Computed values

crystal, space group, theory, remark, result
Bi2 Ca5 O2, P4/mmm, TPSSh, -, calculated smallest direct gap 1.268 eV
Al2 C1 Fe2 La2, C2/m, BLYP, doubtful: it includes the strain energy of another functional's geometry, formation energy -0.36 eV per atom